When ZrO₂ with a Ru₃Si metal gate is calculated with r2SCAN (remark: a learned potential made the glass; this method failed a lab check: effective work function on HfO₂), the effective gate work function φ_m,eff is 4.41 eV.
We ran r2SCAN+rVV10 on Fm-3m Pt(100) on P-43m Cu3VSe4(100) (remark: this method failed a lab check: work of separation) and found that its work of interfacial separation is 1.61 J/m^2.
We ran r2SCAN+rVV10 with HSE06 band edges on CaSe(100) covered by Xe(100) and found that its ΔE_v (Xe relative to CaSe) is -3.46 eV and its ΔE_c (Xe relative to CaSe) is 0.662 eV.
When monolayer LaOBr stacked on monolayer MoSe₂ is calculated with r2SCAN+rVV10 with HSE06 band edges, the ΔE_c (LaOBr relative to MoSe₂) is 1.44 eV.
When the Ti(0001)/single-layer SnS₂ junction is calculated with r2SCAN+rVV10 (remark: the sheet didn't stay whole), the unrelaxed separation energy per unit area is 9.19 J/m^2, the interlayer distance is 1.52 angstrom, the WF of the contact is 4.68 eV and the shift of the vacuum level caused by the 2D overlayer is 1.39 eV.
We ran r2SCAN+rVV10 on Ti₃AlC(100) on bcc W(100) and found that its work of interfacial separation is 5.02 J/m^2, its minimum interfacial distance is 2.10 angstrom and its contact potential difference is -0.0203 eV.
We ran r2SCAN+rVV10 on ZrS₃(001) on Mg₂Si(110) and found that its work of interfacial separation is 0.912 J/m^2, its minimum interfacial distance is 2.33 angstrom and its interface dipole Δ is 1.36 eV.
When Cr₃C(001) on HfSe₂(0001) is calculated with r2SCAN+rVV10, the minimum interfacial distance is 2.34 angstrom and the interface dipole Δ is -0.598 eV.
We ran r2SCAN+rVV10 on Cs₂PtCl₆(111) on InN(0001)A and found that its work of interfacial separation is 0.774 J/m^2 and its minimum interfacial distance is 1.73 angstrom.
We ran r2SCAN+rVV10 with HSE06 band edges on a Na(100) contact to KF(100) (remark: this method failed a lab check: a barrier's change between two metals on one substrate) and found that its barrier height Φ_Bn is 1.11 eV and its barrier height Φ_Bp is 7.29 eV.
We ran r2SCAN+rVV10 on Nb₃B₂(110) on Ag(111) and found that its work of interfacial separation is 2.86 J/m^2, its minimum interfacial distance is 2.68 angstrom and its contact potential difference is 0.295 eV.
We ran a dielectric-dependent hybrid + SOC on the β-Al₁.₂₅Ga₀.₇₅O₃/β-Al₀.₇₅Ga₁.₂₅O₃ heterojunction (substrate: β-Ga₂O₃(010)) (remark: this method failed a lab check: barrier for holes) and found that its ΔE_v (β-Al₁.₂₅Ga₀.₇₅O₃ relative to β-Al₀.₇₅Ga₁.₂₅O₃) is -0.0687 eV.